Simulation summary

At the r2SCAN level, Sr₃InGaSn₂ (Imm2) shows an imaginary part of the interband dielectric function at 0.5 eV of 4.0, an imaginary part of the interband dielectric function at 0.75 eV of 5.1, an imaginary part of the interband dielectric function at 1 eV of 12, an imaginary part of the interband dielectric function at 1.25 eV of 14, an imaginary part of the interband dielectric function at 1.5 eV of 12 and an imaginary part of the interband dielectric function at 2 eV of 16.